Calculated properties

| compound | system | method | remark | result |
|---|---|---|---|---|
| Ru(0001) (bare) against a-Si₃N₄ terminated by NH₂ at 4.3 per nm² and NH at 4.3 per nm² | initial uptake of tricarbonyl(2,3-dimethylbutadiene)ruthenium after the inhibitor bis(dimethylamino)dimethylsilane (100 Pa; a full layer wherever it stays), P_prec = 10 Pa | transition-state theory on rev-vdW-DF2//r2SCAN+rVV10 (no better than guessing on published processes) | this method missed its lab check on sticking probabilities; first steps on ideal surfaces, not a film's selectivity; one patch of a glass that a learned potential made; the slab has a lower form; this approach missed its lab check on selectivity; uptake on Ru(0001) may be too high | log10 of the ratio of the uptake rate on Ru(0001) to that on Si₃N₄ at 150 °C -1.0; log10 of the ratio of the uptake rate on Ru(0001) to that on Si₃N₄ at 250 °C -1.3; log10 of the ratio of the uptake rate on Ru(0001) to that on Si₃N₄ at 350 °C -1.5 |
| zinc-doped Hf₀.₅Zr₀.₅O₂ in the polar Pca2_1 phase, Zn on 3.12% of cation sites with compensating V_O on 1.56% of O sites | zero stress, single Zr₁₆Hf₁₅ZnO₆₃ SQS, homogeneous polarization switching via the tetragonal phase | DFT-PBEsol | not checked against measurements | switching barrier Eb 44.4 meV per formula unit; energy of the switched state relative to the initial state, with the dopant sites unchanged 9.2 meV per formula unit; ferroelectric polarization Ps along c, half of the total reversal 2P_s 50.1 μC/cm2 |
| pristine molybdenum (110) substrate | Br atom (bonded to Hf, and to Mo of the surface; one of 2 alike) of intact adsorbed HfBr4, coverage = 0.89/nm2 | r2SCAN+rVV10 | partly dissociated, with a bond stretched by over 18% | bond length d(Br-Hf) 2.60 Å; r(Br_ads–Mo_surf) 2.76 Å; z − z(top heavy atom of the adsorbate-free surface) 2.9 Å |
| isolated system of one neutral potassium atom and one neutral calcium atom | state: lowest found, ratio: interaction energy / unscreened nuclear repulsion energy | scalar-relativistic r2SCAN | not checked against measurements | Coulomb screening factor for atoms 1.1 Å apart 0.0136; Coulomb screening factor for atoms 1.2 Å apart 0.0106; Coulomb screening factor for atoms 1.3 Å apart 0.00826; Coulomb screening factor for atoms 1.4 Å apart 0.00645; Coulomb screening factor for atoms 1.5 Å apart 0.00503; Coulomb screening factor for atoms 1.6 Å apart 0.00393 |